At the vdW-DF3-opt2 level, Ca$_{2}$IBrF$_{2}$ (P4mm, No. 99) shows an average volume per atom of 21.7 Å3/atom.